KSbO3-type potassium bismuthate | r2SCAN meta-GGA | band gap E_g neglecting spin-orbit coupling (r2SCAN): 1.17 eV [experiment: KBiO3 (phase not stated): band gap 2.04 eV]